Calculated properties

* the reaction Mo(NH)(PF3)3* → Mo(NH)(PF3)2* + PF3* on Mo/N-terminated β-Mo2N(001): harmonic transition-state theory on RPBE//rev-vdW-DF2 (remark: only an estimate, as no saddle converged) decadic logarithm of the forward rate coefficient in s⁻¹ at 200 °C 7.3, decadic logarithm of the forward rate coefficient in s⁻¹ at 300 °C 8.2, decadic logarithm of the forward rate coefficient in s⁻¹ at 400 °C 8.9, base-10 logarithm of the per-site reverse rate constant in s⁻¹ at 300 °C and unit coverages 9.2
* the reaction Hf(CpH)Cl* → HfCl* + CpH* on Hf/N-terminated HfN(100): harmonic transition-state theory on rev-vdW-DF2 (remark: this method missed its lab check on barriers; DFT didn't follow the whole path) decadic logarithm of the forward rate coefficient in s⁻¹ at 200 °C -2.6, decadic logarithm of the forward rate coefficient in s⁻¹ at 300 °C 0.1, decadic logarithm of the forward rate coefficient in s⁻¹ at 400 °C 2.0, base-10 logarithm of the per-site reverse rate constant in s⁻¹ at 300 °C and unit coverages 9.7
* the reaction Mo(PF3)3* → Mo(PF3)2* + PF3* on Mo/Si-terminated tetragonal MoSi2(110): harmonic transition-state theory on rev-vdW-DF2 (remark: this method missed its lab check on barriers; a ligand is bound by another atom than usual; no saddle, and the path may rise further) decadic logarithm of the forward rate coefficient in s⁻¹ at 200 °C 11.5, decadic logarithm of the forward rate coefficient in s⁻¹ at 300 °C 11.7, decadic logarithm of the forward rate coefficient in s⁻¹ at 400 °C 11.8, base-10 logarithm of the per-site reverse rate constant in s⁻¹ at 300 °C and unit coverages 12.5
* splitting of AlH(CH₃)₂F* into AlH(CH₃)F* + CH₃* on the mixed aluminum/ruthenium-terminated RuAl(110) surface: harmonic transition-state theory on r2SCAN+rVV10//rev-vdW-DF2 (remark: the same calculation in rev-vdW-DF2 missed its lab check on barriers; the slab's lower magnetic state isn't used) decadic logarithm of the forward rate coefficient in s⁻¹ at 200 °C 10.0, decadic logarithm of the forward rate coefficient in s⁻¹ at 300 °C 10.4, decadic logarithm of the forward rate coefficient in s⁻¹ at 400 °C 10.7, base-10 logarithm of the per-site reverse rate constant in s⁻¹ at 300 °C and unit coverages 2.0
* reaction Ru(PhEt)(chd)* + O* → Ru(chd)* + cyclo[C(CH2CH3)(O)CHCHCHCHCH]* on Ru(0001) precovered with 5.0 O per nm², 1.59 nm² cell, PhEt: ethylbenzene, chd: 1,3-cyclohexadiene: harmonic transition-state theory on RPBE//rev-vdW-DF2 (remark: only an estimate, as no saddle converged; may be too fast, as any rise to the separated fragments isn't counted) log10(kf/s⁻¹) at 200 °C, per site at unit coverages -7.2, log10(kf/s⁻¹) at 300 °C, per site at unit coverages -3.5, log10(kf/s⁻¹) at 400 °C, per site at unit coverages -0.9
* HCOOH* → HCO* + OH* on CO-precovered Ir(111) (7.8 CO/nm²), cell cross-section 1.03 nm^2: harmonic transition-state theory on optB88-vdW//rev-vdW-DF2 (remark: the same calculation in rev-vdW-DF2 missed its lab check on clean surfaces' barriers; the layer rearranges into a higher form than its reference, and a lower one may exist) decadic logarithm of the forward rate coefficient in s⁻¹ at 200 °C 4.9, decadic logarithm of the forward rate coefficient in s⁻¹ at 300 °C 6.1, decadic logarithm of the forward rate coefficient in s⁻¹ at 400 °C 7.0, base-10 logarithm of the per-site reverse rate constant in s⁻¹ at 300 °C and unit coverages 10.0
* NH decomposition (NH* → H* + N*) over Mo(321) already covered by 14.4 NH per nm², cell cross-section 1.11 nm^2: harmonic transition-state theory on rev-vdW-DF2 (remark: this method missed its lab check on clean surfaces' barriers; the layer rearranges into a higher form than its reference, and a lower one may exist; the search may have missed a lower arrangement of the layer) decadic logarithm of the forward rate coefficient in s⁻¹ at 200 °C 4.7, decadic logarithm of the forward rate coefficient in s⁻¹ at 300 °C 6.1, decadic logarithm of the forward rate coefficient in s⁻¹ at 400 °C 7.1, base-10 logarithm of the per-site reverse rate constant in s⁻¹ at 300 °C and unit coverages 1.2
* surface reaction of adsorbed ZrHBr₃ with adsorbed H, giving adsorbed ZrBr₃ and H₂, on the Al-terminated (110) face of D0₂₃-type ZrAl₃: harmonic transition-state theory on rev-vdW-DF2 (remark: this method missed its lab check on barriers; only an estimate, as no saddle converged) log10(kf/s⁻¹) at 200 °C, per site at unit coverages -2.2, log10(kf/s⁻¹) at 300 °C, per site at unit coverages 0.5, log10(kf/s⁻¹) at 400 °C, per site at unit coverages 2.4, base-10 logarithm of the per-site reverse rate constant in s⁻¹ at 300 °C and unit coverages 5.8
* RhCl(PF₃)₂* → Rh(PF₃)₂* + Cl* on Rh(211) already carrying 5.6 × 10¹⁴ Al adatoms/cm², cell cross-section 1.78 nm^2: harmonic transition-state theory on RPBE//rev-vdW-DF2 (remark: an adsorbed state may be short-lived; it may split as it lands; may be too fast, as any rise to the separated fragments isn't counted) decadic logarithm of the forward rate coefficient in s⁻¹ at 200 °C 12.1, decadic logarithm of the forward rate coefficient in s⁻¹ at 300 °C 12.2, decadic logarithm of the forward rate coefficient in s⁻¹ at 400 °C 12.2
* Al(C₂H₅)₃* → Al(C₂H₅)₂* + C₂H₅* on Al₃Ti(110) with Al termination and a CH₃CH(CH₃)O precoverage of 2.9 per nm², cell cross-section 1.4 nm^2: harmonic transition-state theory on optB88-vdW//rev-vdW-DF2 (remark: the same calculation in rev-vdW-DF2 missed its lab check on clean surfaces' barriers; an adsorbed state may be short-lived; the layer rearranges into a lower form than its reference; may be too fast, as any rise to the separated fragments isn't counted) decadic logarithm of the forward rate coefficient in s⁻¹ at 200 °C 6.3, decadic logarithm of the forward rate coefficient in s⁻¹ at 300 °C 7.0, decadic logarithm of the forward rate coefficient in s⁻¹ at 400 °C 7.5
* dissociation of adsorbed Al(N(CH₃)₂)2(Cp) into adsorbed Al(N(CH₃)₂)2 and adsorbed Cp on Al/Rh-terminated RhAl(110): harmonic transition-state theory on optB88-vdW//rev-vdW-DF2 (remark: the same calculation in rev-vdW-DF2 missed its lab check on barriers; an adsorbate's ring lies on the surface, and has nearly left its metal; an earlier saddle may be higher) decadic logarithm of the forward rate coefficient in s⁻¹ at 200 °C 13.0, decadic logarithm of the forward rate coefficient in s⁻¹ at 300 °C 13.1, decadic logarithm of the forward rate coefficient in s⁻¹ at 400 °C 13.1
* *WCl₅ + *H → *WCl₄ + *HCl on tetragonal WSi₂(112), Si-terminated, with 7.2 H/nm² preadsorbed, cell cross-section 1.24 nm^2: harmonic transition-state theory on r2SCAN+rVV10//rev-vdW-DF2 (remark: the same calculation in rev-vdW-DF2 missed its lab check on clean surfaces' barriers; the layer rearranges into a higher form than its reference, and a lower one may exist; the barrier may be too low, as DFT didn't follow the whole path; DFT didn't follow the whole path; may be too fast, as any rise to the separated fragments isn't counted) log10(kf/s⁻¹) at 200 °C, per site at unit coverages -3.7, log10(kf/s⁻¹) at 300 °C, per site at unit coverages -0.8, log10(kf/s⁻¹) at 400 °C, per site at unit coverages 1.3
* the reaction SiH3N(CH3)2* → SiH2N(CH3)2* + H* on Si-terminated NiSi2(111) precovered with 5.2 CH2CHCH2 per nm², 1.15 nm² cell: harmonic transition-state theory on rev-vdW-DF2 (remark: this method missed its lab check on clean surfaces' barriers; the surface itself rearranges; the layer has a lower arrangement that the search missed; the search may have missed a lower arrangement of the layer; the barrier may be too low, as DFT didn't follow the whole path; may be too fast, as any rise to the separated fragments isn't counted) decadic logarithm of the forward rate coefficient in s⁻¹ at 200 °C -8.6, decadic logarithm of the forward rate coefficient in s⁻¹ at 300 °C -5.0, decadic logarithm of the forward rate coefficient in s⁻¹ at 400 °C -2.5
* the reaction cyclo[CCHCH2CH2CHCHCH2CH]* + O* → cyclo[CCH2CH2CHCCHCH2CH]* + OH* on Pt(111): harmonic transition-state theory on optB88-vdW//rev-vdW-DF2 (remark: the same calculation in rev-vdW-DF2 missed its lab check on barriers) log10(kf/s⁻¹) at 200 °C, per site at unit coverages 0.0, log10(kf/s⁻¹) at 300 °C, per site at unit coverages 2.3, log10(kf/s⁻¹) at 400 °C, per site at unit coverages 3.9, base-10 logarithm of the per-site reverse rate constant in s⁻¹ at 300 °C and unit coverages 0.3
* the reaction AlCl3* → AlCl2* + Cl* on Al-terminated θ-CuAl2(001) precovered with 3.8 (Cp) per nm², 1.83 nm² cell: harmonic transition-state theory on optB88-vdW//rev-vdW-DF2 (remark: the same calculation in rev-vdW-DF2 missed its lab check on clean surfaces' barriers; the surface itself rearranges; the layer rearranges into a higher form than its reference, and a lower one may exist; the search may have missed a lower arrangement of the layer; only an estimate, as no saddle converged; may be too fast, as any rise to the separated fragments isn't counted) decadic logarithm of the forward rate coefficient in s⁻¹ at 200 °C -4.1, decadic logarithm of the forward rate coefficient in s⁻¹ at 300 °C -1.4, decadic logarithm of the forward rate coefficient in s⁻¹ at 400 °C 0.6
* reaction Ni(CH2CHCH2)(Cp)* → Ni(CH2CHCH2)* + (Cp)* on Al/Ni-terminated NiAl(110) precovered with 10.7 H per nm², cell cross-section 0.94 nm^2: harmonic transition-state theory on RPBE//rev-vdW-DF2 (remark: a lower path may have been missed; DFT didn't follow the whole path; may be too fast, as any rise to the separated fragments isn't counted; the reactant is unbound in this method, so this means little) decadic logarithm of the forward rate coefficient in s⁻¹ at 200 °C 0.8, decadic logarithm of the forward rate coefficient in s⁻¹ at 300 °C 2.9, decadic logarithm of the forward rate coefficient in s⁻¹ at 400 °C 4.3
* CH₃CCH* → CH₂CCH* + H* on the Si/Ti-terminated C54-TiSi₂(131) surface (lattice parameters a < b < c): harmonic transition-state theory on rev-vdW-DF2 (remark: this method missed its lab check on barriers) decadic logarithm of the forward rate coefficient in s⁻¹ at 200 °C 6.8, decadic logarithm of the forward rate coefficient in s⁻¹ at 300 °C 7.8, decadic logarithm of the forward rate coefficient in s⁻¹ at 400 °C 8.5, base-10 logarithm of the per-site reverse rate constant in s⁻¹ at 300 °C and unit coverages 8.0, log10 of the reaction probability per gas-surface collision at 300 °C 0.0
* reaction AlCl₂* + NiCl₂* → AlCl₃* + NiCl* on the Al-terminated Ni₂Al₃(101̄1) surface: harmonic transition-state theory on rev-vdW-DF2 (remark: this method missed its lab check on barriers; the path may rise further; only an estimate, as no saddle converged) log10(kf/s⁻¹) at 200 °C, per site at unit coverages 6.9, log10(kf/s⁻¹) at 300 °C, per site at unit coverages 7.9, log10(kf/s⁻¹) at 400 °C, per site at unit coverages 8.5, base-10 logarithm of the per-site reverse rate constant in s⁻¹ at 300 °C and unit coverages 5.3
* reaction Al(C2H5)2(dmap)* → Al(C2H5)(dmap)* + C2H5* on Al/Cu-terminated η2-CuAl(001) (axes b < c < a), dmap: 1-dimethylamino-2-propoxide: harmonic transition-state theory on r2SCAN+rVV10//rev-vdW-DF2 (remark: the same calculation in rev-vdW-DF2 missed its lab check on barriers; the barrier may be too low, as DFT didn't follow the whole path; the barrier may be far too high, as the path may not begin at the reactant's lowest pose) decadic logarithm of the forward rate coefficient in s⁻¹ at 200 °C 6.7, decadic logarithm of the forward rate coefficient in s⁻¹ at 300 °C 7.9, decadic logarithm of the forward rate coefficient in s⁻¹ at 400 °C 8.7, base-10 logarithm of the per-site reverse rate constant in s⁻¹ at 300 °C and unit coverages 6.4, log10 of the reaction probability per gas-surface collision at 300 °C 0.0
* reaction ZrCp2Cl2* → ZrCp2Cl* + Cl* on Si-terminated ZrSi2(021) (axes c < a < b): harmonic transition-state theory on RPBE//rev-vdW-DF2 (remark: DFT didn't follow the whole path; the reactant is unbound in this method, so this means little) decadic logarithm of the forward rate coefficient in s⁻¹ at 200 °C 7.9, decadic logarithm of the forward rate coefficient in s⁻¹ at 300 °C 8.7, decadic logarithm of the forward rate coefficient in s⁻¹ at 400 °C 9.3
* surface reaction CH₃CHCC_ads → CH₃CCC_ads + H_ads on CoSi₂(110), Co/Si termination: harmonic transition-state theory on r2SCAN+rVV10//rev-vdW-DF2 (remark: the same calculation in rev-vdW-DF2 missed its lab check on barriers) decadic logarithm of the forward rate coefficient in s⁻¹ at 200 °C 8.3, decadic logarithm of the forward rate coefficient in s⁻¹ at 300 °C 9.2, decadic logarithm of the forward rate coefficient in s⁻¹ at 400 °C 9.8, base-10 logarithm of the per-site reverse rate constant in s⁻¹ at 300 °C and unit coverages 5.7
* surface step SiI₂OCH(CH₂N(CH₃)₂)(CH₃)* → SiIOCH(CH₂N(CH₃)₂)(CH₃)* + I* on the Ni/Si-terminated NiSi(010) surface (axes b < a < c): harmonic transition-state theory on rev-vdW-DF2 (remark: this method missed its lab check on barriers; the surface itself rearranges) decadic logarithm of the forward rate coefficient in s⁻¹ at 200 °C 11.6, decadic logarithm of the forward rate coefficient in s⁻¹ at 300 °C 11.8, decadic logarithm of the forward rate coefficient in s⁻¹ at 400 °C 11.9
* reaction Ti(CH3)Cl3* → Ti(CH2)Cl3* + H* on Al-terminated γ-TiAl(110) precovered with 8.8 H per nm², cell cross-section 1.37 nm^2: harmonic transition-state theory on optB88-vdW//rev-vdW-DF2 (remark: the same calculation in rev-vdW-DF2 missed its lab check on clean surfaces' barriers; may be too fast, as any rise to the separated fragments isn't counted) decadic logarithm of the forward rate coefficient in s⁻¹ at 200 °C 1.0, decadic logarithm of the forward rate coefficient in s⁻¹ at 300 °C 3.1, decadic logarithm of the forward rate coefficient in s⁻¹ at 400 °C 4.6, log10 of the reactive uptake coefficient at 300 °C, excluding site blocking by the layer 0.0
* SiH₂(CH₃)₂(ads) → SiH(CH₃)₂(ads) + H(ads) on the Ni(111) surface: harmonic transition-state theory on rev-vdW-DF2 (remark: this method missed its lab check on barriers; it probably has a faster way to split; no saddle was found on the path) decadic logarithm of the forward rate coefficient in s⁻¹ at 200 °C 13.0, decadic logarithm of the forward rate coefficient in s⁻¹ at 300 °C 13.1, decadic logarithm of the forward rate coefficient in s⁻¹ at 400 °C 13.1, base-10 logarithm of the per-site reverse rate constant in s⁻¹ at 300 °C and unit coverages -1.5, log10 of the reaction probability per gas-surface collision at 300 °C -0.1